## orthorhombic BaSr₃Co₂Pd₂N₂ (space group Fmmm, orthorhombic), +0.5% biaxial strain in the (010) plane
r²SCAN results
near-Fermi-level density of states (DOS, window half-width ≈ 0.2 eV): 0.405 states/eV per atom
E_strain: 0.647 meV atom⁻¹
half-trace of the in-plane stress tensor (compression negative): 0.982 GPa

## rhombohedral NiCuAl₂ (space group R3m, rhombohedral)
OFR2 results
near-Fermi-level density of states (DOS, window half-width ≈ 0.2 eV): 0.351 states/eV per atom

## tetragonal CaAl₂Cu₄ (space group I4/mmm, tetragonal), on the lattice of CaMg2Cu4
r²SCAN results
near-Fermi-level density of states (DOS, window half-width ≈ 0.2 eV): 0.319 states/eV per atom

## tetragonal TaNi₂Ga (space group P4/mmm, tetragonal), on the lattice of VNi2Ga
MS0 results
near-Fermi-level density of states (DOS, window half-width ≈ 0.2 eV): 0.645 states/eV per atom
mean Fermi velocity ⟨vF⟩: 4.527 10⁵ m/s

## cubic ScPdNiGa (space group F4̄3m, cubic), on the lattice of TiPdNiGa
LDA results
near-Fermi-level density of states (DOS, window half-width ≈ 0.2 eV): 0.504 states/eV per atom
mean Fermi velocity ⟨vF⟩: 5.486 10⁵ m/s
maximum spin magnetic moment on a single atom: 0.000 μB

## In3AsSb2 (space group P3m1)
LDA results
near-Fermi-level density of states (DOS, window half-width ≈ 0.2 eV): 0.044 states/eV per atom

## WPt5 (space group P-62m)
WC results
near-Fermi-level density of states (DOS, window half-width ≈ 0.2 eV): 1.077 states/eV per atom

## tetragonal Nb₂Pt (space group I4/mcm, tetragonal)
optB88-vdW results
near-Fermi-level density of states (DOS, window half-width ≈ 0.2 eV): 1.043 states/eV per atom

## Mg4LaSi3 (space group P4/mmm)
HISS results
near-Fermi-level density of states (DOS, window half-width ≈ 0.2 eV): 0.223 states/eV per atom

## trigonal Zr₂S₃Te (space group P3m1, trigonal), -1% biaxial strain in the (0001) plane
HISS results
near-Fermi-level density of states (DOS, window half-width ≈ 0.2 eV): 0.132 states/eV per atom

## V3Se2 (space group I4/mmm), on the lattice of Nb3Se2
rVV10 results
near-Fermi-level density of states (DOS, window half-width ≈ 0.2 eV): 1.076 states/eV per atom

## AgHg2Cu3 (space group P-3m1)
r²SCAN results
near-Fermi-level density of states (DOS, window half-width ≈ 0.2 eV): 0.277 states/eV per atom

## tetragonal BaRh₂Ge₂ (space group I4/mmm, tetragonal), on the lattice of BaAg2Ge2
WC results
near-Fermi-level density of states (DOS, window half-width ≈ 0.2 eV): 0.832 states/eV per atom

## CoPtSi (space group F-43m), on the lattice of IrPtSi
LDA results
near-Fermi-level density of states (DOS, window half-width ≈ 0.2 eV): 0.593 states/eV per atom
mean Fermi velocity ⟨vF⟩: 5.055 10⁵ m/s
maximum spin magnetic moment on a single atom: 0.000 μB

## rhombohedral NbZrCN (space group R3m, rhombohedral)
MS1 results
near-Fermi-level density of states (DOS, window half-width ≈ 0.2 eV): 0.326 states/eV per atom
mean Fermi velocity ⟨vF⟩: 6.792 10⁵ m/s

## V3Pb (space group Cmcm)
PBEsol results
near-Fermi-level density of states (DOS, window half-width ≈ 0.2 eV): 1.022 states/eV per atom

## MgAgSb (space group F-43m)
PBEsol results
near-Fermi-level density of states (DOS, window half-width ≈ 0.2 eV): 0.163 states/eV per atom
mean Fermi velocity ⟨vF⟩: 7.203 10⁵ m/s
free-carrier plasma energy averaged over all directions: 3.097 eV
(ρλ)_avg over directions: 37.93 10⁻¹⁶ Ω m²

## PdAg7 (space group Fm-3m)
LDA results
near-Fermi-level density of states (DOS, window half-width ≈ 0.2 eV): 0.240 states/eV per atom

## rhombohedral LaPd₂Ga (space group R3̄m, rhombohedral), on the lattice of LaPd2Sn
HSE06 results
near-Fermi-level density of states (DOS, window half-width ≈ 0.2 eV): 0.448 states/eV per atom
mean Fermi velocity ⟨vF⟩: 6.687 10⁵ m/s

## Mg6AuZn (space group I4/mmm)
HSE06 results
near-Fermi-level density of states (DOS, window half-width ≈ 0.2 eV): 0.275 states/eV per atom

## tetragonal MnRh₂Al₃ (space group P4/mmm, tetragonal), +1% biaxial strain in the (110) plane
PBEsol results
near-Fermi-level density of states (DOS, window half-width ≈ 0.2 eV): 0.475 states/eV per atom
degree of spin polarisation around EF: -55.19 %
maximum spin magnetic moment on a single atom: 1.804 μB
E_strain: 2.470 meV atom⁻¹
half-trace of the in-plane stress tensor (compression negative): 3.209 GPa

## monoclinic SiSn (space group Cm, monoclinic), at 6 GPa
r²SCAN results
near-Fermi-level density of states (DOS, window half-width ≈ 0.2 eV): 0.043 states/eV per atom

## Ti6BSi2 (space group P-62m)
r²SCAN results
near-Fermi-level density of states (DOS, window half-width ≈ 0.2 eV): 0.616 states/eV per atom

## tetragonal TiTaNb₂N₄ (space group P4mm, tetragonal)
r²SCAN results
near-Fermi-level density of states (DOS, window half-width ≈ 0.2 eV): 0.431 states/eV per atom

## cubic Sc₆TaSbO₂ (space group Fm3̄m, cubic), on the lattice of Sc6TaNbO2
r²SCAN results
near-Fermi-level density of states (DOS, window half-width ≈ 0.2 eV): 1.177 states/eV per atom

## trigonal Ga₃NPSb (space group P3m1, trigonal)
HSEsol results
near-Fermi-level density of states (DOS, window half-width ≈ 0.2 eV): 0.078 states/eV per atom
shear modulus (VRH average): 22.65 GPa
Young's modulus (Voigt–Reuss–Hill average): 62.51 GPa
single-crystal elastic constant C11: 104.4 GPa
single-crystal elastic constant C12: 83.86 GPa
single-crystal elastic constant C13: 56.68 GPa

## hexagonal FeB (space group P6̄m2, hexagonal)
r²SCAN results
near-Fermi-level density of states (DOS, window half-width ≈ 0.2 eV): 0.404 states/eV per atom
mean Fermi velocity ⟨vF⟩: 3.928 10⁵ m/s

## trigonal InGaTe (space group P3m1, trigonal), -1% uniaxial strain along [0001]
vdW-DF3-opt2 results
near-Fermi-level density of states (DOS, window half-width ≈ 0.2 eV): 0.250 states/eV per atom
mean Fermi velocity ⟨vF⟩: 7.063 10⁵ m/s

## tetragonal MgLaPd₂Ge (space group I4̄m2, tetragonal)
LDA results
near-Fermi-level density of states (DOS, window half-width ≈ 0.2 eV): 0.651 states/eV per atom

## orthorhombic Y₂RuNiZn (space group Imm2, orthorhombic), -1% biaxial strain in the (001) plane
rev-vdW-DF2 results
near-Fermi-level density of states (DOS, window half-width ≈ 0.2 eV): 0.639 states/eV per atom

## cubic YLaPdCu (space group F4̄3m, cubic), on the lattice of YScPdCu
HISS results
near-Fermi-level density of states (DOS, window half-width ≈ 0.2 eV): 0.558 states/eV per atom
mean Fermi velocity ⟨vF⟩: 5.212 10⁵ m/s

## CuAuZnPbSe4 (space group I-4)
r2SCAN+SOC results
near-Fermi-level density of states (DOS, window half-width ≈ 0.2 eV): 0.343 states/eV per atom